1. La8Ga15AsO36 in #8: hybrid DFT (HSE06) calculated band gap 4.0 eV
2. Ni4VW3O16 in #3: DFT (r2SCAN) heat of formation -1.9 eV per atom
3. Ti4V20W11Ag5 in #123, (001) surface: DFT-PBEsol surface formation energy 1.1 J m-2
4. CsRbBeSiTe4 in #5: hybrid DFT (HSE06) calculated band gap 2.1 eV
5. Tl2PdSnSe4 in #140: DFT (r2SCAN) net spin moment 0.0 μB per atom
6. Be7O6S in P63: r2SCAN+rVV10 ρ_calc 2.91 g/cm³, signed distance to the hull of all other phases (positive above) 156 meV per atom, cohesive energy (E_coh) 5.98 eV per atom
7. SnMo2O8 in #164: hybrid DFT (HSE06) calculated smallest valence-to-conduction band separation at the same k-point 5.31 eV, ρ_calc 3.86 g/cm³, signed distance to the hull of all other phases (positive above) -4 meV per atom
8. LiV4Zn3 in #12, (001) surface, slab: large: RPBE E_ads(O) from RPBE -0.28 eV
9. NiW4Mo3S14 in #146: r2SCAN+rVV10 ρ_calc 6.59 g/cm³, signed distance to the hull of all other phases (positive above) 25 meV per atom, cohesive energy (E_coh) 5.41 eV per atom
10. Pt3Bi2Sb in Cmcm: DFT-PBEsol net spin moment 0.0 μB per atom
11. Ir23Ge3O3 in #2: DFT (r2SCAN) calculated band gap 0.0 eV
12. Ni3Ga2Sb in #191: DFT (LDA) ρ_calc 8.53 g/cm³, signed distance to the hull of all other phases (positive above) 72 meV per atom, density of states at the Fermi energy 0.57 per eV per atom
13. Bi2Ni5Co4S8 in #12: r2SCAN+rVV10 bulk modulus K 114 GPa
14. MgRu3Os3Al2Si7 in #2: hybrid DFT (HSE06) calculated smallest valence-to-conduction band separation at the same k-point 0.85 eV, calculated SOC-corrected band gap 0.82 eV
15. Ba3Sr3Lu2Ir2O12 in #155, (10-11) surface: DFT (r2SCAN) (remark: may be polar) surface formation energy 1.3 J m-2
16. Hg4SeS3 in Pmn21, interstitial H: a hydrogen-like model (on r2SCAN+rVV10's band mass) (remark: a hydrogen-like estimate) depth of the deepest CTL from the closest band edge 0.00 eV, donor transition level below the conduction band minimum 0.00 eV
17. TiTaWGa in P4/nmm: DFT (r2SCAN) ρ_calc 12.20 g/cm³, signed distance to the hull of all other phases (positive above) 188 meV per atom, cohesive energy (E_coh) 6.01 eV per atom, density of states at the Fermi energy 0.58 per eV per atom
18. Y25Al6Zr3N24 in #164: DFT (r2SCAN) net spin moment 0.0 μB per atom
19. Re5Al8 in #139: DFT (r2SCAN) (remark: the magnetic order is undecided) site magnetic moment (max.) 0.47 μB, μ_0M_s 0.13 T, absolute DOS spin polarization at EF 45 %, FM stabilisation energy against the most favourable competing order -0.2 meV per magnetic atom
20. Ca2Ti3Ge4 in P21/c: DFT (r2SCAN) shear modulus of elasticity 61 GPa, E 149 GPa
21. BaB2S in P4/mmm: DFT (r2SCAN) net spin moment 0.0 μB per atom
22. Co12Zn3GaN3 in #166: DFT (r2SCAN) net spin moment 0.8 μB per atom
23. Cs2Rb2PdTe2Cl2 in #63: DD-r2SCANH with spin-orbit coupling calculated band gap 1.5 eV
24. Zr3Os2Hg2 in I4/mmm, (001) surface, slab: large: DFT (r2SCAN) H adsorption energy (r2SCAN) 0.47 eV
25. SnGeTeS in #186: DFT (r2SCAN) net spin moment 0.0 μB per atom
26. CsNaCuTaTe2Se2 in #40: r2SCAN+rVV10 mean atomic volume 35 A^3/atom
27. NaCa6GdF16 in #187, gap: HSE06, wavelength: 589, thickness: 500: an independent-particle absorption spectrum (r2SCAN, shifted to HSE06's gap) calculated offset of the absorption edge above Eg 0.33 eV, 589 nm refractive index 1.51, 589 nm birefringence 0.038
28. MgHgTe2 in R3m: r2SCAN+rVV10 ρ_calc 5.86 g/cm³, signed distance to the hull of all other phases (positive above) 11 meV per atom, cohesive energy (E_coh) 2.48 eV per atom
29. Mn3Fe10Au3N14 in R-3m: DFT (r2SCAN) calculated band gap 0.0 eV
30. GdNi7O12 in Im-3: DFT (r2SCAN) mean atomic volume 9 A^3/atom
31. LiCu4Cd10Ga5S20 in I-4: DFT (r2SCAN) mean atomic volume 22 A^3/atom
32. OsPd11Au4Sn16 in #164: DFT (r2SCAN) ρ_calc 10.18 g/cm³, signed distance to the hull of all other phases (positive above) 31 meV per atom, cohesive energy (E_coh) 4.08 eV per atom, density of states at the Fermi energy 0.39 per eV per atom